Simulation summary

amorphous SiO2 surface with an OH density of 4.1 nm⁻², (cyclopentadienyl)indium adsorbed on a full inhibitor layer of (dimethylamino)trimethylsilane (bound by SiMe3(NMe2) + H* → SiC3H9* + C2H7N; 2.8 per nm²), 1.45 nm² cell / ωB97M-V//r²SCAN+rVV10 (remark: not checked against measurements; one patch of a glass that a learned potential made; the slab has a lower form) / molecular adsorption energy (negative if bound) -0.52 eV
bare Co(0001), (benzene)(1,3-cyclohexadiene)ruthenium adsorbed, 0.84 nm² cell / rev-vdW-DF2//r²SCAN+rVV10 (remark: this method missed its lab check on desorption; crowded by its periodic images; the adsorbed molecule has a nearly broken bond) / molecular adsorption energy (negative if bound) -1.94 eV
bare Ru(0001), RuO4 adsorbed on a full inhibitor layer of hexanethiol (bound by HexSH → C6H13S* + ½ H2; 5.7 per nm²), 1.57 nm² cell / optB88-vdW//r²SCAN+rVV10 (remark: not checked against measurements; the adsorbed precursor is ionized, so this holds only at about one per cell) / molecular adsorption energy (negative if bound) -1.11 eV
amorphous WO3 slab with a surface OH density of 4.1 per nm², modeling the native oxide on tungsten, MoCl5 adsorbed on a full inhibitor layer of butylphosphonic acid (bound by BuPO3H2 + OH* → PC4H10O3* + H2O; 1.4 per nm²), 1.46 nm² cell / rev-vdW-DF2//r²SCAN+rVV10 (remark: not checked against measurements; one patch of a glass that a learned potential made) / molecular adsorption energy (negative if bound) -0.72 eV
a-Si3N4 with 4.3 NH2/nm² and 4.3 NH/nm², bis(2,4-dimethylpentadienyl)ruthenium adsorbed on a full inhibitor layer of acetylacetone (enol) (bound by Hacac + NH2* → C5H7O2* + NH3; 3.4 per nm²), less one molecule per cell,, 1.16 nm² cell / ωB97M-V//r²SCAN+rVV10 (remark: not checked against measurements; one patch of a glass that a learned potential made; the slab has a lower form) / molecular adsorption energy (negative if bound) -0.97 eV
bare W(110), (cyclopentadienyl)tris(dimethylamido)hafnium adsorbed on a full inhibitor layer of aniline (bound by aniline → C6H6N* + ½ H2; 2.0 per nm²), less one molecule per cell,, 1.48 nm² cell / rev-vdW-DF2//r²SCAN+rVV10 (remark: not checked against measurements) / molecular adsorption energy (negative if bound) -1.93 eV
bare Cu(111), H2 adsorbed on a full inhibitor layer of methanethiol (bound by MeSH → CH3S* + ½ H2; 6.1 per nm²), 1.48 nm² cell / optB88-vdW//r²SCAN+rVV10 (remark: r2SCAN+rVV10 missed its lab check on layers' densities and losses) / molecular adsorption energy (negative if bound) -0.07 eV
bare TiN(100) surface, tetrakis(dimethylamido)hafnium adsorbed on a full inhibitor layer of butanethiol (bound by BuSH → C4H9S* + ½ H2; 5.6 per nm²), 1.78 nm² cell / optB88-vdW//r²SCAN+rVV10 (remark: not checked against measurements; its electronic state is in doubt; the reference layer relaxed to a lower form) / molecular adsorption energy (negative if bound) -0.74 eV
hydroxylated m-ZrO2(-111) slab carrying 4.5 bridging OH per nm², tetrakis(dimethylamido)zirconium adsorbed on a full inhibitor layer of bis(dimethylamino)dimethylsilane (bound by SiMe2(NMe2)2 + H* → SiC4H12N* + C2H7N; 2.3 per nm²), less one molecule per cell,, 1.33 nm² cell / r²SCAN+rVV10 (remark: not checked against measurements) / molecular adsorption energy (negative if bound) -2.08 eV
bare molybdenum(110), Mo(CO)6 adsorbed on a full inhibitor layer of HCOOH (bound by HCOOH → CHO2* + ½ H2; 7.2 per nm²), 1.54 nm² cell / optB88-vdW//r²SCAN+rVV10 (remark: not checked against measurements) / molecular adsorption energy (negative if bound) -0.48 eV
amorphous MoO3 with 4.1 × 10¹⁴ OH/cm² (model of Mo native oxide), trichloro(cyclopentadienyl)hafnium adsorbed, 1.46 nm² cell / r²SCAN+rVV10 (remark: not checked against measurements; one patch of a glass that a learned potential made) / molecular adsorption energy (negative if bound) -1.13 eV
bare amorphous HfO2, MoO2Cl2 adsorbed, 1.19 nm² cell / ωB97M-V//r²SCAN+rVV10 (remark: not checked against measurements; one patch of a glass that a learned potential made) / molecular adsorption energy (negative if bound) -3.08 eV
amorphous TiO2 with 4.1 OH per nm², MoCl5 adsorbed on a full inhibitor layer of acetylacetone (enol) (bound by Hacac + OH* → C5H7O2* + H2O; 2.0 per nm²), less one molecule per cell,, 1.46 nm² cell / optB88-vdW//r²SCAN+rVV10 (remark: not checked against measurements; one patch of a glass that a learned potential made) / molecular adsorption energy (negative if bound) -1.25 eV